Calculations on tetragonal Mg2B25 (P-4n2) with HSE06 yield a high-frequency dielectric constant ε_∞ of 8.62, an index of refraction of 2.94, a double refraction of 0.150, a below-gap reflectance of 0.242 and a clamped-ion polarisability of 35.5 Å³ per formula unit.
With r2SCAN+U, we obtain for SrZnMn(PO4)2 (P-1) (at 600 K) a phononic part of the thermal conductivity for heat flow along the crystallographic a axis of 1.5 W/m·K, a lattice thermal conductivity along [010] of 1.4 W/m·K and a phonon thermal conductivity parallel to c of 1.4 W/m·K.